Crystal  Space group  Functional  Result
hexagonal ZrTaB4(11-24) slab  P6/mmm, no. 191  r2SCAN meta-GGA  E_surf 2.41 J m⁻²
tetragonal YAg2Zn2V3O12  I41/acd, no. 142  r2SCAN meta-GGA  formation enthalpy -2.22 eV per atom
tetragonal Ta2W3Ge2Si8  I4/mmm, no. 139  r2SCAN+rVV10  volume per atom 14.1 Å3/atom
Be2GeO4  I-42m  HSE06 hybrid DFT  calculated bandgap 6.22 eV